Calculated properties

Compound  System  Method  Remark  Result
solid Ti2(C4H10Se2)Cl8 (C4H10Se2 has SMILES CC[Se][Se]CC)  molecular crystal, space group P3121, 3 formula units per primitive cell  rev-vdW-DF2  this method missed its lab check on differences between like compounds; this functional's sublimation energies depend on the pseudopotentials  magnitude of the static lattice energy (vibrations neglected) 143.1 kJ mol⁻¹; ΔH_subl at T = 298 K 138.9 kJ mol⁻¹; energy required to separate the crystal into isolated molecules frozen at their crystal geometry 150.3 kJ mol⁻¹; energy change upon gas-phase geometry optimization of a molecule extracted from the crystal -7.2 kJ mol⁻¹
solid Zr(C15H39N4Si3)(NHtBu) (C15H39N4Si3 has SMILES C[Si](C)(C)[N-]CCN(CC[N-][Si](C)(C)C)CC[N-][Si](C)(C)C)  molecular crystal, space group Cc, 2 formula units per primitive cell, an ordered model of a disordered crystal  r2SCAN+rVV10//rev-vdW-DF2  the same calculation in rev-vdW-DF2 missed its lab check on differences between like compounds  magnitude of the static lattice energy (vibrations neglected) 138.0 kJ mol⁻¹; heat of sublimation at 298 K (approximated as static energy − 2RT) 133.1 kJ mol⁻¹
solid Ga(C6H15Sb)(tBu)3 (C6H15Sb has SMILES C[CH2][Sb]([CH2]C)[CH2]C)  molecular crystal, space group P21/c, 4 formula units per primitive cell  rev-vdW-DF2  this method missed its lab check on differences between like compounds; this functional's sublimation energies depend on the pseudopotentials  magnitude of the static lattice energy (vibrations neglected) 128.1 kJ mol⁻¹; heat of sublimation at 298 K (approximated as static energy − 2RT) 123.2 kJ mol⁻¹; energy required to separate the crystal into isolated molecules frozen at their crystal geometry 130.1 kJ mol⁻¹; energy change upon gas-phase geometry optimization of a molecule extracted from the crystal -2.0 kJ mol⁻¹
solid Ru(C11H18)(cod) (C11H18 has SMILES C=C(CC(C)=C([CH2-])C)[C-](C)C)  molecular crystal, space group P21/c, 4 formula units per primitive cell  PBE0-D4//rev-vdW-DF2  the same calculation in rev-vdW-DF2 missed its lab check on differences between like compounds  magnitude of the static lattice energy (vibrations neglected) 101.8 kJ mol⁻¹; heat of sublimation at 298 K (approximated as static energy − 2RT) 96.9 kJ mol⁻¹; D4 term of the sublimation energy excluding zero-point and thermal effects 119.2 kJ mol⁻¹
solid Ta(C8H5F3NO)(OiPr)4 (C8H5F3NO has SMILES [O-]C(=Cc1ccccn1)C(F)(F)F)  molecular crystal, space group P21/c, 4 formula units per primitive cell, hypothetical packing copied from the Nb analogue  PBE0-D4//rev-vdW-DF2  the same calculation in rev-vdW-DF2 missed its lab check on differences between like compounds  magnitude of the static lattice energy (vibrations neglected) 120.5 kJ mol⁻¹; heat of sublimation at 298 K (approximated as static energy − 2RT) 115.6 kJ mol⁻¹; D4 term of the sublimation energy excluding zero-point and thermal effects 124.1 kJ mol⁻¹
HfBr4 (solid)  molecular crystal, space group Pa-3, 8 formula units per primitive cell, hypothetical packing copied from the Ti analogue  r2SCAN+rVV10//rev-vdW-DF2  the same calculation in rev-vdW-DF2 missed its lab check on differences between like compounds; the real compound may be bridged, and far less volatile  magnitude of the static lattice energy (vibrations neglected) 61.9 kJ mol⁻¹; ΔH_subl at T = 298 K 56.9 kJ mol⁻¹
the sublimation 1/2 Al2(C4H7O2)2(Et)4(s) → AlC8H17O2(g) (C4H7O2 has SMILES CC(=O)C(C)[O-])  molecular crystal, space group P-1, 2 formula units per primitive cell, an ordered model of a disordered crystal  PBE0-D4//rev-vdW-DF2  the same calculation in rev-vdW-DF2 missed its lab check on differences between like compounds  magnitude of the static lattice energy (vibrations neglected) 136.0 kJ mol⁻¹; heat of sublimation at 298 K (approximated as static energy − 2RT) 131.0 kJ mol⁻¹
solid Zr(C14H14)Cl2 (C14H14 has SMILES c1c[cH-]c(C2CCC2c2ccc[cH-]2)c1)  molecular crystal, space group P21/c, 4 formula units per primitive cell  PBE0-D4//rev-vdW-DF2  the same calculation in rev-vdW-DF2 missed its lab check on differences between like compounds  magnitude of the static lattice energy (vibrations neglected) 111.1 kJ mol⁻¹; heat of sublimation at 298 K (approximated as static energy − 2RT) 106.1 kJ mol⁻¹; D4 term of the sublimation energy excluding zero-point and thermal effects 106.6 kJ mol⁻¹
sublimation Zn2(C6H14NO)2(Et)2(s) → Zn2(C6H14NO)2(Et)2(g) (C6H14NO has SMILES CC([O-])CCN(C)C)  molecular crystal, space group P-1, 2 formula units per primitive cell  rev-vdW-DF2  this method missed its lab check on differences between like compounds; the volume may be wrong, to judge by measurements; this functional's sublimation energies depend on the pseudopotentials  magnitude of the static lattice energy (vibrations neglected) 138.4 kJ mol⁻¹; ΔH_subl at T = 298 K 134.6 kJ mol⁻¹; energy required to separate the crystal into isolated molecules frozen at their crystal geometry 143.1 kJ mol⁻¹; energy change upon gas-phase geometry optimization of a molecule extracted from the crystal -4.7 kJ mol⁻¹
sublimation 1/2 Al2(C7H10F6NO2)2(Me)4(s) → AlC9F6H16NO2(g) (C7H10F6NO2 has SMILES COCCNCC([O-])(C(F)(F)F)C(F)(F)F)  molecular crystal, space group P21/c, 2 formula units per primitive cell, hypothetical packing copied from the In analogue  r2SCAN-D4//rev-vdW-DF2  the same calculation in rev-vdW-DF2 missed its lab check on differences between like compounds  magnitude of the static lattice energy (vibrations neglected) 101.9 kJ mol⁻¹; ΔH_subl at T = 298 K 94.9 kJ mol⁻¹
solid Rh(C6H10)(C5H5) (C6H10 has SMILES C=CCCC=C)  molecular crystal, space group Pc, 2 formula units per primitive cell, hypothetical packing copied from the Co analogue, an ordered model of a disordered crystal  PBE0-D4//rev-vdW-DF2  the same calculation in rev-vdW-DF2 missed its lab check on differences between like compounds  magnitude of the static lattice energy (vibrations neglected) 83.6 kJ mol⁻¹; heat of sublimation at 298 K (approximated as static energy − 2RT) 78.6 kJ mol⁻¹; D4 term of the sublimation energy excluding zero-point and thermal effects 89.9 kJ mol⁻¹
solid Ga(C6H14NS)2Cl (C6H14NS has SMILES CN(C)CC(C)(C)[S-])  molecular crystal, space group P212121, 4 formula units per primitive cell, hypothetical packing copied from the In analogue  r2SCAN+rVV10//rev-vdW-DF2  the same calculation in rev-vdW-DF2 missed its lab check on differences between like compounds  magnitude of the static lattice energy (vibrations neglected) 130.2 kJ mol⁻¹; heat of sublimation at 298 K (approximated as static energy − 2RT) 125.3 kJ mol⁻¹
solid Ga(CH5N)H3 (CH5N has SMILES CN)  molecular crystal, space group C2/c, 4 formula units per primitive cell  PBE0-D4//rev-vdW-DF2  the same calculation in rev-vdW-DF2 missed its lab check on differences between like compounds  magnitude of the static lattice energy (vibrations neglected) 86.4 kJ mol⁻¹; ΔH_subl at T = 298 K 81.2 kJ mol⁻¹; D4 term of the sublimation energy excluding zero-point and thermal effects 46.2 kJ mol⁻¹
solid Ru(C9H12)(C10H8) (C9H12 has SMILES C1=CC2CC=CC(C1)C2, C10H8 has SMILES c1ccc2ccccc2c1)  molecular crystal, space group P-1, 2 formula units per primitive cell  r2SCAN-D4//rev-vdW-DF2  the same calculation in rev-vdW-DF2 missed its lab check on differences between like compounds  magnitude of the static lattice energy (vibrations neglected) 111.5 kJ mol⁻¹; ΔH_subl at T = 298 K 106.6 kJ mol⁻¹; D4 term of the sublimation energy excluding zero-point and thermal effects 77.1 kJ mol⁻¹
solid Ni(C12H28NP2Se2)2 (C12H28NP2Se2 has SMILES CC(C)P(=[Se])(N=P([Se-])(C(C)C)C(C)C)C(C)C)  molecular crystal, space group P-1, 2 formula units per primitive cell  rev-vdW-DF2  this method missed its lab check on differences between like compounds; this functional's sublimation energies depend on the pseudopotentials  magnitude of the static lattice energy (vibrations neglected) 220.1 kJ mol⁻¹; heat of sublimation at 298 K (approximated as static energy − 2RT) 215.1 kJ mol⁻¹; energy required to separate the crystal into isolated molecules frozen at their crystal geometry 227.0 kJ mol⁻¹; energy change upon gas-phase geometry optimization of a molecule extracted from the crystal -6.9 kJ mol⁻¹
sublimation Al2(C7H17N2)2H4(s) → Al2(C7H17N2)2H4(g) (C7H17N2 has SMILES CN(C)CC(C)(C)C[NH-])  molecular crystal, space group P21/c, 2 formula units per primitive cell, hypothetical packing copied from the Ga analogue  r2SCAN-D4//rev-vdW-DF2  the same calculation in rev-vdW-DF2 missed its lab check on differences between like compounds  magnitude of the static lattice energy (vibrations neglected) 80.2 kJ mol⁻¹; heat of sublimation at 298 K (approximated as static energy − 2RT) 75.2 kJ mol⁻¹; D4 term of the sublimation energy excluding zero-point and thermal effects 77.4 kJ mol⁻¹
solid Zn(C9H16NO2)2 (C9H16NO2 has SMILES CCOC([O-])=CC(C)=NC(C)C)  molecular crystal, space group P21/c, 4 formula units per primitive cell  PBE0-D4//rev-vdW-DF2  the same calculation in rev-vdW-DF2 missed its lab check on differences between like compounds  magnitude of the static lattice energy (vibrations neglected) 122.2 kJ mol⁻¹; heat of sublimation at 298 K (approximated as static energy − 2RT) 117.2 kJ mol⁻¹; D4 term of the sublimation energy excluding zero-point and thermal effects 134.2 kJ mol⁻¹
solid C15H30N3O6Sb (SMILES CCN(CC)C(=O)[O][Sb]([O]C(=O)N(CC)CC)[O]C(=O)N(CC)CC)  molecular crystal, space group R-3, 2 formula units per primitive cell  r2SCAN-D4//rev-vdW-DF2  the same calculation in rev-vdW-DF2 missed its lab check on differences between like compounds  magnitude of the static lattice energy (vibrations neglected) 171.8 kJ mol⁻¹; heat of sublimation at 298 K (approximated as static energy − 2RT) 166.9 kJ mol⁻¹; D4 term of the sublimation energy excluding zero-point and thermal effects 93.8 kJ mol⁻¹
solid Cu4(hmds)2(C7H16N3)2 (C7H16N3 has SMILES CCN(CC)C(=[N-])N(C)C)  molecular crystal, space group Pc, 2 formula units per primitive cell  r2SCAN+rVV10//rev-vdW-DF2  the same calculation in rev-vdW-DF2 missed its lab check on differences between like compounds  magnitude of the static lattice energy (vibrations neglected) 198.1 kJ mol⁻¹; heat of sublimation at 298 K (approximated as static energy − 2RT) 193.2 kJ mol⁻¹
WOCl4 sublimation  chain structure, space group I4, 1 formula unit per primitive cell  PBE0-D4//rev-vdW-DF2  the same calculation in rev-vdW-DF2 missed its lab check on differences between like compounds  magnitude of the static lattice energy (vibrations neglected) 102.3 kJ mol⁻¹; ΔH_subl at T = 298 K 97.6 kJ mol⁻¹; D4 term of the sublimation energy excluding zero-point and thermal effects 90.5 kJ mol⁻¹
solid Ru(C9H12)(C6H10)(CO) (C9H12 has SMILES C1=CC2CC=CC(C1)C2, C6H10 has SMILES C=C(C)C(=C)C)  molecular crystal, space group P-1, 2 formula units per primitive cell  rev-vdW-DF2  this method missed its lab check on differences between like compounds; this functional's sublimation energies depend on the pseudopotentials  magnitude of the static lattice energy (vibrations neglected) 111.6 kJ mol⁻¹; heat of sublimation at 298 K (approximated as static energy − 2RT) 106.6 kJ mol⁻¹; energy required to separate the crystal into isolated molecules frozen at their crystal geometry 113.6 kJ mol⁻¹; energy change upon gas-phase geometry optimization of a molecule extracted from the crystal -1.9 kJ mol⁻¹
solid Si2H6S (SMILES [SiH3]S[SiH3])  molecular crystal, space group Pbcn, 8 formula units per primitive cell  r2SCAN-D4//rev-vdW-DF2  the same calculation in rev-vdW-DF2 missed its lab check on differences between like compounds  magnitude of the static lattice energy (vibrations neglected) 48.4 kJ mol⁻¹; ΔH_subl at T = 298 K 42.8 kJ mol⁻¹; D4 term of the sublimation energy excluding zero-point and thermal effects 27.6 kJ mol⁻¹
sublimation 1/8 Li8(OtBu)8(s) → LiC4H9O(g)  molecular crystal, space group I-4, 1 formula unit per primitive cell  PBE0-D4//rev-vdW-DF2  the same calculation in rev-vdW-DF2 missed its lab check on differences between like compounds; the crystal's structure is less sure, from a coarse mesh  magnitude of the static lattice energy (vibrations neglected) 213.4 kJ mol⁻¹; ΔH_subl at T = 298 K 208.5 kJ mol⁻¹
the sublimation 1/2 Cu2(C10H21N2O)2(s) → CuC10H21N2O(g) (C10H21N2O has SMILES CC(C)N=C([N-]C(C)C)OC(C)C)  molecular crystal, space group P21/c, 4 formula units per primitive cell, an ordered model of a disordered crystal  r2SCAN-D4//rev-vdW-DF2  the same calculation in rev-vdW-DF2 missed its lab check on differences between like compounds  magnitude of the static lattice energy (vibrations neglected) 313.6 kJ mol⁻¹; heat of sublimation at 298 K (approximated as static energy − 2RT) 308.7 kJ mol⁻¹
sublimation Al2(C7H17N2O)2(Me)4(s) → Al2(C7H17N2O)2(Me)4(g) (C7H17N2O has SMILES CN(C)CC([O-])CN(C)C)  molecular crystal, space group P-1, 1 formula unit per primitive cell, hypothetical packing copied from the In analogue, an ordered model of a disordered crystal  r2SCAN+rVV10//rev-vdW-DF2  the same calculation in rev-vdW-DF2 missed its lab check on differences between like compounds  magnitude of the static lattice energy (vibrations neglected) 138.1 kJ mol⁻¹; heat of sublimation at 298 K (approximated as static energy − 2RT) 133.1 kJ mol⁻¹
Ga2(NiPr2)2H4 sublimation  molecular crystal, space group C2/c, 2 formula units per primitive cell, hypothetical packing copied from the Al analogue  rev-vdW-DF2  this method missed its lab check on differences between like compounds; this functional's sublimation energies depend on the pseudopotentials  magnitude of the static lattice energy (vibrations neglected) 117.7 kJ mol⁻¹; ΔH_subl at T = 298 K 114.5 kJ mol⁻¹; energy required to separate the crystal into isolated molecules frozen at their crystal geometry 118.8 kJ mol⁻¹; energy change upon gas-phase geometry optimization of a molecule extracted from the crystal -1.1 kJ mol⁻¹
solid Ni(C6H9O2)2 (C6H9O2 has SMILES CC(=O)C(C)=C(C)[O-])  molecular crystal, space group P-1, 1 formula unit per primitive cell  rev-vdW-DF2  this method missed its lab check on differences between like compounds; a free molecule has an imaginary mode; this functional's sublimation energies depend on the pseudopotentials  magnitude of the static lattice energy (vibrations neglected) 135.9 kJ mol⁻¹; ΔH_subl at T = 298 K 130.7 kJ mol⁻¹; energy required to separate the crystal into isolated molecules frozen at their crystal geometry 139.0 kJ mol⁻¹; energy change upon gas-phase geometry optimization of a molecule extracted from the crystal -3.2 kJ mol⁻¹
sublimation Sn2(OiPr)2Cl2(s) → Sn2(OiPr)2Cl2(g)  molecular crystal, space group P21/c, 2 formula units per primitive cell  r2SCAN+rVV10//rev-vdW-DF2  the same calculation in rev-vdW-DF2 missed its lab check on differences between like compounds; the molecule's bonding changes as it leaves the crystal  magnitude of the static lattice energy (vibrations neglected) 142.0 kJ mol⁻¹; ΔH_subl at T = 298 K 137.4 kJ mol⁻¹
solid Al(C9H18NO)(C7H13N)H2 (C9H18NO has SMILES CC1(C)CCCC(C)(C)N1[O-], C7H13N has SMILES C1CN2CCC1CC2)  molecular crystal, space group P21/m, 2 formula units per primitive cell  r2SCAN+rVV10//rev-vdW-DF2  the same calculation in rev-vdW-DF2 missed its lab check on differences between like compounds  magnitude of the static lattice energy (vibrations neglected) 132.6 kJ mol⁻¹; heat of sublimation at 298 K (approximated as static energy − 2RT) 127.7 kJ mol⁻¹
solid Mo(C12H21N2)2(NtBu)O (C12H21N2 has SMILES Cc1c(C(C)(C)C)n[n-]c1C(C)(C)C)  molecular crystal, space group P-1, 4 formula units per primitive cell  rev-vdW-DF2  this method missed its lab check on differences between like compounds; this functional's sublimation energies depend on the pseudopotentials  magnitude of the static lattice energy (vibrations neglected) 165.2 kJ mol⁻¹; heat of sublimation at 298 K (approximated as static energy − 2RT) 160.2 kJ mol⁻¹; energy required to separate the crystal into isolated molecules frozen at their crystal geometry 174.2 kJ mol⁻¹; energy change upon gas-phase geometry optimization of a molecule extracted from the crystal -9.0 kJ mol⁻¹
sublimation 1/2 Ga2(C2H7N2)2(Me)4(s) → GaC4H13N2(g) (C2H7N2 has SMILES CN(C)[NH-])  molecular crystal, space group P-1, 1 formula unit per primitive cell  r2SCAN+rVV10//rev-vdW-DF2  the same calculation in rev-vdW-DF2 missed its lab check on differences between like compounds  magnitude of the static lattice energy (vibrations neglected) 151.9 kJ mol⁻¹; ΔH_subl at T = 298 K 144.2 kJ mol⁻¹
the sublimation 1/2 Ga2Br6(s) → GaBr3(g)  molecular crystal, space group P21/c, 2 formula units per primitive cell  r2SCAN+rVV10//rev-vdW-DF2  the same calculation in rev-vdW-DF2 missed its lab check on differences between like compounds  magnitude of the static lattice energy (vibrations neglected) 96.4 kJ mol⁻¹; ΔH_subl at T = 298 K 91.5 kJ mol⁻¹